DFT results

tetragonal Cd<sub>2</sub>PbSiP<sub>4</sub> in I-42m, no. 121
functional: PET-OMat-S (machine-learned potential)
C<sub>44</sub>: 40.22 GPa
isotropic Poisson ratio (VRH): 0.288
longitudinal sound speed in the polycrystalline material: 4.423 km s⁻¹
S-wave velocity of the polycrystalline material: 2.413 km s⁻¹
Debye temperature (elastic): 275.1 K

rhombohedral Be<sub>2</sub>Zn<sub>5</sub>Se<sub>2</sub>Te<sub>5</sub> in R3m, no. 160
functional: PET-OMat-S (machine-learned potential)
C<sub>44</sub>: 22.60 GPa
isotropic Poisson ratio (VRH): 0.282
longitudinal sound speed in the polycrystalline material: 3.957 km s⁻¹
S-wave velocity of the polycrystalline material: 2.181 km s⁻¹
Debye temperature (elastic): 244.4 K

trigonal CsRbCdFeH<sub>6</sub> in P3m1, no. 156
functional: PET-OMat-S (machine-learned potential)
C<sub>44</sub>: 8.47 GPa
isotropic Poisson ratio (VRH): 0.237
longitudinal sound speed in the polycrystalline material: 3.200 km s⁻¹
S-wave velocity of the polycrystalline material: 1.879 km s⁻¹
Debye temperature (elastic): 240.4 K

trigonal Cu<sub>5</sub>Pt<sub>7</sub> in P3m1, no. 156
functional: EAM (force field)
C<sub>44</sub>: 43.51 GPa
isotropic Poisson ratio (VRH): 0.376
longitudinal sound speed in the polycrystalline material: 3.817 km s⁻¹
S-wave velocity of the polycrystalline material: 1.704 km s⁻¹
Debye temperature (elastic): 240.6 K

rhombohedral Mg<sub>4</sub>Zn<sub>3</sub>O<sub>7</sub> in R-3m, no. 166
functional: rigid-ion Morse (force field)
C<sub>44</sub>: 102.0 GPa
isotropic Poisson ratio (VRH): 0.251
longitudinal sound speed in the polycrystalline material: 7.855 km s⁻¹
S-wave velocity of the polycrystalline material: 4.528 km s⁻¹
Debye temperature (elastic): 711.3 K

cubic VCrFe<sub>4</sub> in F-43m, no. 216
functional: GGA-PBEsol
remark: doubtful
C<sub>44</sub>: 150.3 GPa
maximum spin magnetic moment on a single atom: 1.928 Bohr magnetons
isotropic Poisson ratio (VRH): 0.224
longitudinal sound speed in the polycrystalline material: 6.881 km s⁻¹
S-wave velocity of the polycrystalline material: 4.106 km s⁻¹
Debye temperature (elastic): 605.5 K

rhombohedral HgBiP in R3m, no. 160
functional: GGA-PBEsol
C<sub>44</sub>: 9.14 GPa
isotropic Poisson ratio (VRH): 0.323
longitudinal sound speed in the polycrystalline material: 2.101 km s⁻¹
S-wave velocity of the polycrystalline material: 1.075 km s⁻¹
Debye temperature (elastic): 121.0 K

KNa2AgO2 in I4/mmm
functional: MACE-MPA-0 (machine-learned potential)
C<sub>44</sub>: 3.05 GPa
isotropic Poisson ratio (VRH): 0.371

tetragonal ordered In<sub>0.5</sub>Al<sub>0.5</sub>Ag<sub>3</sub> in P4/mmm, no. 123
functional: SevenNet-l3i5 (machine-learned potential)
C<sub>44</sub>: 12.58 GPa
isotropic Poisson ratio (VRH): 0.438
longitudinal sound speed in the polycrystalline material: 3.406 km s⁻¹
S-wave velocity of the polycrystalline material: 1.133 km s⁻¹
Debye temperature (elastic): 145.8 K

tetragonal Mg<sub>3</sub>HgN<sub>2</sub>O in P4/mmm, no. 123
functional: GGA-PBEsol
C<sub>44</sub>: 50.86 GPa
isotropic Poisson ratio (VRH): 0.273
longitudinal sound speed in the polycrystalline material: 5.729 km s⁻¹
S-wave velocity of the polycrystalline material: 3.200 km s⁻¹
Debye temperature (elastic): 466.0 K

Sn4Pb in P-3m1, on the lattice of In4Pb
functional: MACE-MPA-0 (machine-learned potential)
C<sub>44</sub>: 4.72 GPa
isotropic Poisson ratio (VRH): 0.430
longitudinal sound speed in the polycrystalline material: 2.534 km s⁻¹
S-wave velocity of the polycrystalline material: 0.887 km s⁻¹
Debye temperature (elastic): 98.32 K

Co4Ni3 in I4/mmm
functional: MACE-MPA-0 (machine-learned potential)
C<sub>44</sub>: 140.7 GPa
isotropic Poisson ratio (VRH): 0.284
longitudinal sound speed in the polycrystalline material: 6.340 km s⁻¹
S-wave velocity of the polycrystalline material: 3.480 km s⁻¹
Debye temperature (elastic): 520.4 K